DFT results

GGA-PBE gives PbHgS2 in P3m1 (remark: doubtful: the cell is unstable against strain in DFT) a C11 of 50.95 GPa, a C12 of 29.72 GPa, a C13 of 25.80 GPa, a C33 of 44.67 GPa and a C44 of -11.68 GPa.